Formula; System; Method; Upward displacement of the SiCl after 9.71 fs [Å]; Upward displacement of the SiCl after 20.17 fs [Å]; Upward displacement of the SiCl after 33.78 fs [Å]; Upward displacement of the SiCl after 49.14 fs [Å]; Upward displacement of the SiCl after 68.94 fs [Å]; Upward displacement of the SiCl after 93.14 fs [Å]
H-passivated Si(100)-2×1 (one H on every dimer atom) after H-to-Cl exchange at an areal density of 5.1 nm⁻²; recoil ejection of SiCl from the surface, individual trajectory after a 9.554 eV surface-normal kick toward the vacuum on SiCl as a whole, linked to the slab by 3 Si–Si bonds, its Si located 1.93 Å below the uppermost atom, 1.18 nm² cell at 0 K; r2SCAN molecular dynamics; 0.51; 1.01; 1.55; 2.03; 2.54; 3.04